Calculated properties

| Formula | Space group | Theory | Remark | E_mix (ref. K2S3 and K2Se3, both Cmc21) [meV per atom] |
|---|---|---|---|---|
| K4Se3S3 | P1 | PBE | doubtful: it includes the strain energy of another functional's geometry | 24.36 |